At the r2SCAN+rVV10 level, (dimethylamino)trimethylsilane adsorbed on α-cristobalite SiO2(101) with 4.9 NH2 per nm² (1.63 nm² cell) (remark: not checked against measurements; the slab has a lower form; the surface is metastable, as it has a lower form) shows a molecular adsorption energy (negative if bound) of -0.66 eV.
At the r2SCAN+rVV10 level, MoO2Cl2 adsorbed on a full inhibitor layer of (dimethylamino)trimethylsilane (bound by SiMe3(NMe2) + H* → SiC3H9* + C2H7N; 2.7 per nm²), less one molecule per cell, on amorphous MoO3 with 4.1 OH/nm² (model of the native oxide on Mo) (1.46 nm² cell) (remark: not checked against measurements; one patch of a glass that a learned potential made) shows a molecular adsorption energy (negative if bound) of -0.97 eV.
According to r2SCAN+rVV10, acetic acid adsorbed on amorphous HfO2 with 6.7 OH/nm² (1.19 nm² cell) (remark: not checked against measurements; one patch of a glass that a learned potential made) has a molecular adsorption energy (negative if bound) of -1.33 eV.
According to rev-vdW-DF2//r2SCAN+rVV10, (cyclopentadienyl)tris(dimethylamido)hafnium adsorbed on a full inhibitor layer of benzenethiol (bound by PhSH + NH2* → C6H5S* + NH3; 3.4 per nm²) on non-crystalline Si3N4 with 4.3 surface NH2 and 4.3 surface NH per square nanometer (1.16 nm² cell) (remark: not checked against measurements; one patch of a glass that a learned potential made; the slab has a lower form) has a molecular adsorption energy (negative if bound) of -0.66 eV.
At the r2SCAN+rVV10 level, dicarbonyl(methylcyclopentadienyl)(nitrosyl)molybdenum adsorbed on a full inhibitor layer of (dimethylamino)trimethylsilane (bound by SiMe3(NMe2) + H* → SiC3H9* + C2H7N; 2.7 per nm²) on amorphous Al2O3 with 7.2 OH/nm² (1.11 nm² cell) (remark: not checked against measurements; one patch of a glass that a learned potential made; the slab has a lower form) shows a molecular adsorption energy (negative if bound) of -0.76 eV.
At the rev-vdW-DF2//r2SCAN+rVV10 level, tricarbonyl(cycloheptatriene)molybdenum adsorbed on a full inhibitor layer of acetylacetone (enol) (bound by Hacac → C5H7O2* + ½ H2; 3.3 per nm²), less one molecule per cell, on clean Mo(110) (1.54 nm² cell) (remark: not checked against measurements) shows a molecular adsorption energy (negative if bound) of -1.21 eV.
According to optB88-vdW//r2SCAN+rVV10, MoO2Cl2 adsorbed on bare Ir(111) (1.02 nm² cell) (remark: not checked against measurements; the adsorbed molecule has a nearly broken bond) has a molecular adsorption energy (negative if bound) of -1.77 eV.
According to r2SCAN+rVV10, MoO2Cl2 adsorbed on a full inhibitor layer of butyltrihydroxysilane (bound by Si(nBu)(OH)3 → SiC4H11O3* + ½ H2; 5.6 per nm²), less one molecule per cell, on bare TiN(100) (1.78 nm² cell) (remark: not checked against measurements; includes a rearrangement of the surface; it binds more strongly between the inhibitors) has a molecular adsorption energy (negative if bound) of -1.18 eV.
At the r2SCAN+rVV10 level, bis(ethylcyclopentadienyl)ruthenium adsorbed on a full inhibitor layer of butylphosphonic acid (bound by BuPO3H2 + OH* → PC4H10O3* + H2O; 1.4 per nm²), less one molecule per cell, on model native oxide of W: a-WO3, 4.1 OH nm⁻² (1.46 nm² cell) (remark: not checked against measurements; one patch of a glass that a learned potential made) shows a molecular adsorption energy (negative if bound) of -1.37 eV.
According to optB88-vdW//r2SCAN+rVV10, tetrakis(dimethylamido)hafnium adsorbed on hydroxylated monoclinic ZrO2(-111) facet bearing 4.5 bridging OH groups per square nanometer (1.33 nm² cell) (remark: not checked against measurements; includes a rearrangement of the surface) has a molecular adsorption energy (negative if bound) of -2.74 eV.
According to optB88-vdW//r2SCAN+rVV10, butanal adsorbed on clean Pt(111) (1.07 nm² cell) (remark: not checked against measurements; its electronic state is in doubt) has a molecular adsorption energy (negative if bound) of -0.68 eV.
According to r2SCAN+rVV10, AsH3 adsorbed on Si0.5Ge0.5(100)-(2×1), with one H on each dimer atom (1.22 nm² cell) (remark: not checked against measurements; one random arrangement of the alloy) has a molecular adsorption energy (negative if bound) of -0.22 eV.